Calculations on Ti3MoIr (001) [Cmcm, orthorhombic] (8.8 Å thick layer) with MS0 yield a density of states within about 0.2 eV of the Fermi level of 0.865 states/eV per atom.

With PBEsol, we obtain for Te substituting for S (site 2 of 2) in a sheet of HfS2Br2 (1 in 12) an electron affinity of 4.3 eV.

Calculations on Fe3CoPtNi (110) [P4mm, tetragonal] (5.6 Å thick layer) with PBEsol yield a net magnetic moment of 1.9 μB per atom.

With PBEsol, we obtain for the (001) surface of SrHN [Cmcm] (8.1 Å film) an electron affinity of 1.4 eV.

With HSE06, we obtain for Be2Ge2PAs3 [C2, monoclinic] a formation energy of -0.3 eV per atom.

With r²SCAN+D3(BJ)-ATM, we obtain for Zr4Ta2C5 [C2/m] a density of states within about 0.4 eV of the Fermi level of 0.273 states/eV per atom.

With r2SCAN, we obtain for NiAu (100) [P4/nmm, tetragonal] (11.3 Å thick layer) a work function of 4.8 eV.

With PBEsol, we obtain for Nb substituting for Zr in ZrIrPt2 [P4/mmm] (1 in 8) a density of states within about 0.4 eV of the Fermi level of 0.499 states/eV per atom.

With HSE06, we obtain for a neutral Ti vacancy defect (next to 8 Ru) in Ti5Ru4Cu [P4/m, tetragonal] (relative to the pure elements, supercell of 30 atoms) (remark: doubtful: it includes the strain energy of another functional's geometry) a formation energy of 4.0 eV.

With LDA, we obtain for Ta4FeZn (101) [P4/mcc, tetragonal] (3.9 Å thick layer) (remark: doubtful: it includes the strain energy of another functional's geometry) a surface energy of 3.1 J/m².

With r2SCAN, we obtain for the (100) surface of Sr2Zr2Sb2OF2 [I4/mmm] (6.5 Å film) a surface energy of 1.1 J/m².

Calculations on CsKH2Br4 [I422, tetragonal] with HSE12s (remark: doubtful) yield a hole mass (harmonic mean over directions) of 1.273 m_e.